Calculated properties

At the r2SCAN+rVV10 level, Au1 Cl2 I3 Rb6 (space group C2/m) shows a formation energy from the elements of -1.63 eV/atom.